First-principles data

compound & space group & system & functional & remark & result \\
\hline
monoclinic tantalum niobium oxide TaNbO5 & P21/m & N_O defect (next to 1 Nb and 1 Ta), 1 in 20 & DFT-PBE & - & substitutional energy 4.69 eV \\
tetragonal Bi2O2Te & I4/mmm & (101)-oriented surface, 11.5 Å film & DFT-PBE & - & ionisation energy 3.99 eV \\
monoclinic Ga3AlB2P6 & Pm & - & PW91 & doubtful: it includes the strain energy of another functional's geometry & E_form -0.26 eV/atom \\
orthorhombic ordered Sn0.5Ge0.5O2 & Cmmm & (010)-oriented surface, 9.8 Å film & PBE+D3(BJ) & - & electron affinity 6.29 eV \\